DFT results

When CuSiP2 (I-42d) is calculated with isotropic Eliashberg theory in r²SCAN, the superconducting critical temperature Tc (isotropic Migdal–Eliashberg, r2SCAN) is 3.1 K.
When CaRu₄Si₄Y (#123) is calculated with isotropic Eliashberg theory in r²SCAN, the superconducting critical temperature Tc (isotropic Migdal–Eliashberg, r2SCAN) is 0.0 K.
We ran isotropic Eliashberg theory in r²SCAN on B₂CdLi₂ (#187) and found that its superconducting critical temperature Tc (isotropic Migdal–Eliashberg, r2SCAN) is 3.2 K.
We ran isotropic Eliashberg theory in r²SCAN on NTi and found that its superconducting critical temperature Tc (isotropic Migdal–Eliashberg, r2SCAN) is 11.6 K. In the lab, it shows a superconducting temperature of 5.49 K.
We ran isotropic Eliashberg theory in r²SCAN on BiHRh₃ (#221) and found that its superconducting critical temperature Tc (isotropic Migdal–Eliashberg, r2SCAN) is 0.6 K.
When AuPbTl (#216) is calculated with isotropic Eliashberg theory in r²SCAN, the superconducting critical temperature Tc (isotropic Migdal–Eliashberg, r2SCAN) is 2.3 K.
When NaPdTe (#216) is calculated with isotropic Eliashberg theory in r²SCAN, the superconducting critical temperature Tc (isotropic Migdal–Eliashberg, r2SCAN) is 1.1 K.
We ran isotropic Eliashberg theory in r²SCAN on Li₅MgSi₂ (#115) and found that its superconducting critical temperature Tc (isotropic Migdal–Eliashberg, r2SCAN) is 0.0 K.
When AlMo₃Zr₂ (#194) is calculated with isotropic Eliashberg theory in r²SCAN, the superconducting critical temperature Tc (isotropic Migdal–Eliashberg, r2SCAN) is 2.4 K.
We ran isotropic Eliashberg theory in r²SCAN on MgRh₄Y (#186) and found that its superconducting critical temperature Tc (isotropic Migdal–Eliashberg, r2SCAN) is 0.0 K.
When BaCd (Pm-3m) is calculated with isotropic Eliashberg theory in r²SCAN, the superconducting critical temperature Tc (isotropic Migdal–Eliashberg, r2SCAN) is 0.3 K.
We ran isotropic Eliashberg theory in r²SCAN on Li₃MgSn₄ (#123) and found that its superconducting critical temperature Tc (isotropic Migdal–Eliashberg, r2SCAN) is 1.2 K.
We ran isotropic Eliashberg theory in r²SCAN on B₂GeNb₂ (#194) and found that its superconducting critical temperature Tc (isotropic Migdal–Eliashberg, r2SCAN) is 0.3 K.
We ran isotropic Eliashberg theory in r²SCAN on AgBi₂La (#129) and found that its superconducting critical temperature Tc (isotropic Migdal–Eliashberg, r2SCAN) is 0.2 K.
When CrB-type SrSi (Cmcm) is calculated with isotropic Eliashberg theory in r²SCAN, the superconducting critical temperature Tc (isotropic Migdal–Eliashberg, r2SCAN) is 0.0 K.
When LiCuSb (F-43m) is calculated with isotropic Eliashberg theory in r²SCAN, the superconducting critical temperature Tc (isotropic Migdal–Eliashberg, r2SCAN) is 0.0 K.
We ran isotropic Eliashberg theory in r²SCAN on Bi₄La₂Rh (#115) and found that its superconducting critical temperature Tc (isotropic Migdal–Eliashberg, r2SCAN) is 6.7 K.
When Ti7InH4 (P4/mmm) is calculated with isotropic Eliashberg theory in r²SCAN, the superconducting critical temperature Tc (isotropic Migdal–Eliashberg, r2SCAN) is 0.5 K.
We ran isotropic Eliashberg theory in r²SCAN on AgAu₂ (#139) and found that its superconducting critical temperature Tc (isotropic Migdal–Eliashberg, r2SCAN) is 0.0 K.
We ran isotropic Eliashberg theory in r²SCAN on LaPbPt (#189) and found that its superconducting critical temperature Tc (isotropic Migdal–Eliashberg, r2SCAN) is 0.0 K.
We ran isotropic Eliashberg theory in r²SCAN on B2 TcTi and found that its superconducting critical temperature Tc (isotropic Migdal–Eliashberg, r2SCAN) is 0.9 K.
When GePtZn (#166) is calculated with isotropic Eliashberg theory in r²SCAN, the superconducting critical temperature Tc (isotropic Migdal–Eliashberg, r2SCAN) is 0.6 K.
When Sr6Hg4Si (P4/mmm) is calculated with isotropic Eliashberg theory in r²SCAN, the superconducting critical temperature Tc (isotropic Migdal–Eliashberg, r2SCAN) is 0.0 K.
When Au₂Pd (#71) is calculated with isotropic Eliashberg theory in r²SCAN, the superconducting critical temperature Tc (isotropic Migdal–Eliashberg, r2SCAN) is 0.0 K.
When H₆Na₂PdZn (#225) is calculated with isotropic Eliashberg theory in r²SCAN, the superconducting critical temperature Tc (isotropic Migdal–Eliashberg, r2SCAN) is 7.6 K.